orthorhombic Ge2BiGa3Se8 (#21) / PBE / mean atomic volume: 24.4 Å³/atom
monoclinic Ge3SeTe2 (#12) / r2SCAN / minimum distance from Se to its nearest neighbors: 2.850 Å / distance from selenium to the furthest atom in its first coordination sphere: 2.874 Å
tetragonal ZrHfSi2O8 (#119) / HSE06 / theoretical smallest valence-to-conduction band gap at the same k-point: 6.854 eV
trigonal ZnCd2S2Se (#156), biaxial ε∥ = +2.25%, (0001) plane / LDA / harmonic average of the effective mass of holes over crystal directions: 0.248 m_0